Calculations on Tl2ZrSeS2 (P21/m) with r2SCAN+rVV10 yield an average QTAIM atomic volume of Tl of 29.3 Å³, an average QTAIM atomic volume of Zr of 12.9 Å³, an average QTAIM atomic volume of Se of 30.7 Å³ and an average QTAIM atomic volume of S of 27.2 Å³.
With r2SCAN+rVV10, we obtain for La3TeS2 (P-3m1) an average QTAIM atomic volume of La of 23.4 Å³, an average QTAIM atomic volume of Te of 40.4 Å³ and an average QTAIM atomic volume of S of 28.4 Å³.
With r2SCAN meta-GGA, we obtain for La5Ni2Au (I4/mcm) an average QTAIM atomic volume of La of 26.4 Å³, an average QTAIM atomic volume of Ni of 23.7 Å³ and an average QTAIM atomic volume of Au of 35.8 Å³.
With r2SCAN meta-GGA, we obtain for CaAu3Sn (P4/nmm) an average QTAIM atomic volume of Ca of 15.1 Å³, an average QTAIM atomic volume of Au of 25.2 Å³ and an average QTAIM atomic volume of Sn of 23.5 Å³.
With r2SCAN meta-GGA, we obtain for LiBiS2 (R-3m) an average QTAIM atomic volume of Li of 4.0 Å³, an average QTAIM atomic volume of Bi of 21.2 Å³ and an average QTAIM atomic volume of S of 30.4 Å³.
With r2SCAN meta-GGA, we obtain for La3Pt4Sn4 (Immm) an average QTAIM atomic volume of La of 23.0 Å³, an average QTAIM atomic volume of Pt of 26.9 Å³ and an average QTAIM atomic volume of Sn of 23.7 Å³.
With r2SCAN meta-GGA, we obtain for V5CrGe2 (P-4m2) an average QTAIM atomic volume of V of 11.3 Å³, an average QTAIM atomic volume of Cr of 12.7 Å³ and an average QTAIM atomic volume of Ge of 17.7 Å³.
Calculations on Mg7Au2Sn (I4/mmm) with r2SCAN meta-GGA yield an average QTAIM atomic volume of Mg of 7.9 Å³, an average QTAIM atomic volume of Au of 53.5 Å³ and an average QTAIM atomic volume of Sn of 54.7 Å³.
Calculations on La5NiFe4O15 (C2/m) with r2SCAN+U yield an average QTAIM atomic volume of La of 17.5 Å³, an average QTAIM atomic volume of Ni of 7.8 Å³, an average QTAIM atomic volume of Fe of 7.1 Å³ and an average QTAIM atomic volume of O of 11.8 Å³.
Calculations on rhodonite (MnSiO3) (P-1) with r2SCAN+U yield an average QTAIM atomic volume of Mn of 10.6 Å³, an average QTAIM atomic volume of Si of 2.8 Å³ and an average QTAIM atomic volume of O of 14.9 Å³.
With r2SCAN meta-GGA, we obtain for Ca2MgPd3As4 (P-4m2) an average QTAIM atomic volume of Ca of 14.3 Å³, an average QTAIM atomic volume of Mg of 6.1 Å³, an average QTAIM atomic volume of Pd of 21.6 Å³ and an average QTAIM atomic volume of As of 24.1 Å³.
With r2SCAN meta-GGA, we obtain for IrPt2Ga8 (C2/m) an average QTAIM atomic volume of Ir of 21.1 Å³, an average QTAIM atomic volume of Pt of 21.3 Å³ and an average QTAIM atomic volume of Ga of 14.5 Å³.
Calculations on La4N2Te3 (Pnma) with r2SCAN+rVV10 yield an average QTAIM atomic volume of La of 22.9 Å³, an average QTAIM atomic volume of N of 17.0 Å³ and an average QTAIM atomic volume of Te of 43.8 Å³.
With r2SCAN+rVV10, we obtain for SrMnGe2S6 (C2/c) an average QTAIM atomic volume of Sr of 18.8 Å³, an average QTAIM atomic volume of Mn of 15.3 Å³, an average QTAIM atomic volume of Ge of 13.4 Å³ and an average QTAIM atomic volume of S of 31.0 Å³.
With r2SCAN meta-GGA, we obtain for ScAl2Ge2 (P-3m1) an average QTAIM atomic volume of Sc of 12.3 Å³, an average QTAIM atomic volume of Al of 8.5 Å³ and an average QTAIM atomic volume of Ge of 33.2 Å³.
With r2SCAN meta-GGA, we obtain for MnMoN2 (P6_3/mmc) an average QTAIM atomic volume of Mn of 8.7 Å³, an average QTAIM atomic volume of Mo of 10.7 Å³ and an average QTAIM atomic volume of N of 10.2 Å³.
Calculations on Ti3VMo4 (Immm) with r2SCAN meta-GGA yield an average QTAIM atomic volume of Ti of 11.1 Å³, an average QTAIM atomic volume of V of 12.5 Å³ and an average QTAIM atomic volume of Mo of 19.5 Å³.
Calculations on Y2Cu3Zn (Fmmm) with r2SCAN meta-GGA yield an average QTAIM atomic volume of Y of 16.0 Å³, an average QTAIM atomic volume of Cu of 20.1 Å³ and an average QTAIM atomic volume of Zn of 20.2 Å³.
With r2SCAN meta-GGA, we obtain for Fe2B3 (P6_3/mmc) an average QTAIM atomic volume of Fe of 9.1 Å³ and an average QTAIM atomic volume of B of 6.8 Å³.
With r2SCAN meta-GGA, we obtain for Pd6AuSb (P-6m2) an average QTAIM atomic volume of Pd of 15.4 Å³, an average QTAIM atomic volume of Au of 17.4 Å³ and an average QTAIM atomic volume of Sb of 16.9 Å³.
Calculations on Rb2CeNpN4 (P2/m) with r2SCAN meta-GGA yield an average QTAIM atomic volume of Rb of 24.5 Å³, an average QTAIM atomic volume of Ce of 17.5 Å³, an average QTAIM atomic volume of Np of 16.0 Å³ and an average QTAIM atomic volume of N of 16.0 Å³.
With r2SCAN+rVV10, we obtain for Y6Ge2AsTe3 (C2/m) an average QTAIM atomic volume of Y of 16.5 Å³, an average QTAIM atomic volume of Ge of 35.5 Å³, an average QTAIM atomic volume of As of 34.6 Å³ and an average QTAIM atomic volume of Te of 40.5 Å³.
Calculations on Y3Ga2Si2 (C2/m) with r2SCAN meta-GGA yield an average QTAIM atomic volume of Y of 16.9 Å³, an average QTAIM atomic volume of Ga of 22.7 Å³ and an average QTAIM atomic volume of Si of 27.6 Å³.
Calculations on KSb3O5 (P2_1/c) with r2SCAN meta-GGA yield an average QTAIM atomic volume of K of 20.7 Å³, an average QTAIM atomic volume of Sb of 23.3 Å³ and an average QTAIM atomic volume of O of 16.2 Å³.